Computed values

InAl4N2As3 (space group R3m, No. 160); DFT-r2SCAN; formation energy: -0.41 eV per atom
Sr2Au2Bi (space group Cmmm, No. 65); DFT-r2SCAN; formation energy: -0.89 eV per atom
Pb4SnSTe4 (space group R-3m); DFT-PBEsol; formation energy: -0.38 eV per atom
CrCo3 (space group P6_3/mmc, No. 194); MACE-MPA-0 (machine-learned potential); formation energy: 0.02 eV per atom
NiPd4Se (space group C2/m); WC (remark: doubtful: it includes the strain energy of another functional's geometry); formation energy: 0.00 eV per atom
CaAu4Sb2 (space group R-3m, No. 166); DFT-r2SCAN; formation energy: -0.33 eV per atom
Sc3Ga (space group Pm-3m); optPBE-vdW; formation energy: -0.32 eV per atom
ZrAuSn (space group Pnma, No. 62); SCAN+rVV10 (remark: doubtful: it includes the strain energy of another functional's geometry); formation energy: -0.65 eV per atom